DFT results

- SrZnO2 (Pnma): DFT-r2SCAN conduction-band density of states effective mass 0.34 mₑ, electron effective mass in the lightest direction 0.31 mₑ, heaviest principal electron mass 0.39 mₑ, CB to CB+1 separation ΔE at the CBM k-point 1.68 eV, hole DOS mass 7.15 mₑ, effective hole mass mh* along the direction of smallest mass 0.83 mₑ
- sodium niobate (NaNbO3) (R3m): r2SCAN+rVV10 total magnetic moment per atom 0.00 μB per atom
- Zr2NaN3 (P-3m1): DFT-HSE06 theoretical bandgap energy 2.82 eV
- ThNCl (P4/nmm): r2SCAN+D4 mass density 8.06 g/cc, ΔE vs. competing phases -323 meV atom⁻¹
- niobium oxide dibromide (NbOBr2) (C2): optB86b-vdW mass density 4.87 g/cc
- BaCu2S2 (I4/mmm): DFT-PBE electron effective mass m* 0.31 mₑ
- Cr2CeB6 (Immm): a learned potential, quasi-harmonic to first order, on a structure that the potential relaxed and DFT didn't axial thermal expansivity (1/c)(dc/dT) at 300 K from an ML potential 2.5 ppm/K
- type-I clathrate Ge19Sb4I4: r2SCAN+rVV10 mass density 6.07 g/cc, ΔE vs. competing phases -9 meV atom⁻¹, E_coh per atom 3.57 eV/atom; vs experimental value: Ge19Sb4I4 (phase not stated): density 6.1 g/cm³ (X-ray density from lattice parameters)